Simulation summary

| compound | system | theory | remark | Si···C separation of the attacked centre and the leaving atom [Å] | Si(attacked)–O(molecule) distance [Å] | separation of the migrating hydrogen from the molecule-derived oxygen [Å] | r(leaving C···transferred H) [Å] |
|---|---|---|---|---|---|---|---|
| Si32C16O48H32 model of organosilicate glass (SiCOH) in which one bridge in four is CH2 | reaction Si-C + H2O → Si-OH + H-C of one molecule with one Si-C bond, product configuration for a single 1.84 Å bond chosen for a low saddle-point energy, initial neighbours 2 O and 2 C for the attacked Si, 2 H and 2 Si for the leaving C, angles to the bond at the latter 105°, 113° and 122° | r2SCAN+rVV10 | the glass is a bond-switching model | 3.29 | 1.62 | 2.44 | 1.09 |